compound & case & method & integrated spin density summed over all Mn sites [electrons] & integrated spin density summed over all O sites [electrons] & integrated spin density summed over all Ti sites [electrons] \\
\hline
anatase (titania) & substitutional manganese impurity at the titanium site, -1 charge state, S = 2, approximate D2d symmetry & PBEsol on HSE06 geometries & 3.46 & 0.24 & 0.29 \\